First-principles data

rev-vdW-DF2 run on TiTaGe2Si2 (100) surface (C2), thickness t = 8.5 Å finished: DOS within ~0.2 eV of EF = 0.513 states/eV per atom
GGA-PBEsol run on ferroelectric LiNbO3 (11-20) surface, thickness t = 7.7 Å finished: mean nearest-neighbour distance = 1.883 Å, distance between the top and bottom atomic planes of the slab = 7.948 Å, shortest interatomic contact = 1.759 Å